DFT results

O vacancy with added 2 H near the interface of SiO2 on Si(001) (model 2), z = 1.4 Å into amorphous SiO$_{2}$, with z = 0 at interface 1
functional: DFT-r2SCAN
remark: one site in one model; one charge is only metastable; the passivant doesn't stay bonded at the defect; the same calculation in HSE06 missed its lab check
Fermi energy relative to the Si VBM at which charge states +2 and 0 are equally stable: -1.64 eV
Fermi energy relative to the Si VBM at which charge states +1 and 0 are equally stable: -3.55 eV

P on Si's site with added H near the interface of HfO2/SiO2 on Si(001), 7.2 Å into the Si from interface 1, the upper (001) face of Si against SiO2
functional: TASK
remark: one site in one model; the passivant doesn't stay bonded at the defect; the same calculation in HSE06 missed its lab check
Fermi energy relative to the Si VBM at which charge states +2 and 0 are equally stable: 0.09 eV